At the RPBE//r2SCAN+rVV10 level, the etch step (*CH2)(*O)2SiF + H(g) → (*O)2SiHF + *CH2• (H• breaking the Si-C back bond, from the Si side; CH2 in place of one of the site's O neighbours) on α-cristobalite SiO2(101) with 4.9 single silanols per nm² (1.63 nm² cell) (remark: not checked against measurements) shows an initial-state adsorption energy E_ads (negative values indicate binding) of 0.06 eV and a reaction energy from the separated reactants to the product of 0.72 eV.
According to PBEsol (partly with r2SCAN force constants) + T-matrix and Boltzmann transport, cadmium incorporated on the aluminum sublattice in w-AlN ([defect] = 1×10²⁰ cm⁻³, q = -1, ignoring scattering from mobile carriers) (remark: the same calculation in r2SCAN missed its lab check on dopants that give free carriers; the defect's scattering is probably a little low; from a small supercell, whose images affect the defect strongly) has a lattice thermal conductivity perpendicular to the c axis at 300 K of 121 W/m-K and a lattice contribution to the thermal conductivity in the c direction at 300 K of 121 W/m-K.